According to r²SCAN ΔSCF on r²SCAN+rVV10 geometries, an O atom (in C5H7O2; bonded to C, and to Zn of the surface; one of 2 alike) of reacted acetylacetone (enol) (split into C5H7O2 (on Zn) and H (on O)) on hydroxylated w-ZnO(0001) with a bridging OH coverage of 5.6 nm⁻² (surface coverage 0.92 nm⁻²) (remark: the slab has an unscreened polarization field; other products may be lower) has a final-state (screening) part of the O 1s shift (relative to the substrate's own line) of 0.87 eV.